{"compound": "BN", "space_group": "F-43m", "system": "C on N's site next to O on N's site, charge +1, spin 1/2, about C1 symmetry, nucleus: B with 1 C at 1.53 Å, 2 N at 1.53 to 1.54 Å and 1 O at 1.67 Å, 1.53 Å from the atom with the most spin", "method": "PBEsol on HSE06 geometries", "a_iso(¹¹B) [MHz]": -9.38, "dipolar hyperfine coupling T of ¹¹B (A∥ = a_iso + 2T) [MHz]": 1.29, "boron-11 quadrupole coupling constant (QCC) [MHz]": 2.91, "Voronoi atomic spin population ρ [electrons]": 0.004}
{"compound": "wurtzite AlN", "space_group": "P63mc", "system": "B on Al's site next to a vacancy of N, charge 0, spin 1/2, about Cs symmetry, nucleus: B with 3 N at 1.60 to 1.62 Å, part of the defect and with the most spin", "method": "r2SCAN on HSE06 geometries", "remark": "in a test radical the isotropic part was over 25% off the all-electron value", "a_iso(¹¹B) [MHz]": 249, "dipolar hyperfine coupling T of ¹¹B (A∥ = a_iso + 2T) [MHz]": 32.1}